We ran r²SCAN with semicore states on an O atom (bonded to 4 In at 2.08 to 2.56 Å) in a-InGaZnO₄ at a low density of 4.75 g/cm³ (pristine, quenched model 1) (remark: such values missed their lab check; a learned potential made the glass) and found that its nuclear quadrupole coupling constant C_Q of ¹⁷O is 2.14 MHz.